Computed values

## hexagonal Co3Cu3NiZn (P-6m2, No. 187), 4 GPa
DFT-PBEsol results
magnetization M: 0.62 μB/atom